Computed values

scalar-relativistic LDA gives a free pair of neutral potassium and zinc atoms (lowest electronic state found, relative to the separated-atom limit) (remark: not checked against measurements) an interaction energy (1.8 Å apart) of 4.960 eV, an interaction energy (2 Å apart) of 2.918 eV, an interaction energy (2.2 Å apart) of 1.657 eV, an interaction energy (2.4 Å apart) of 0.842 eV, an interaction energy (2.6 Å apart) of 0.347 eV and an interaction energy (2.8 Å apart) of 0.058 eV.